Within LAK on r²SCAN geometries, an O atom (bonded to 3 In; 2.48 Å from the defect) at interstitial H (charge -1; as H on metal; nearest metals Zn at 1.6 Å, Zn at 1.9 Å, In at 2.5 Å, Zn at 2.7 Å and In at 2.8 Å) in a-InGaZnO$_{4}$ obtained at a quenching rate of 3 K ps⁻¹ (remark: such values missed their lab check; a learned potential made the glass; usually not the lowest form at this charge; includes a lasting rearrangement of the glass) is found to have a quadrupole coupling C_Q of ¹⁷O of 4.74 MHz.

Within r²SCAN, an O atom (bonded to 3 In and 1 Zn; 2.86 Å from the defect) at interstitial H (charge -1; as H on metal; nearest metals In at 1.9 Å, In at 2.1 Å, In at 2.9 Å, In at 3.0 Å and Zn at 3.4 Å) in amorphous multicomponent oxide with In, Ga and Zn cations in a mole ratio of 4:1:1 (remark: such values missed their lab check; a learned potential made the glass; usually not the lowest form at this charge) is found to have a quadrupole coupling C_Q of ¹⁷O of 2.51 MHz and a field-gradient asymmetry η of 0.41.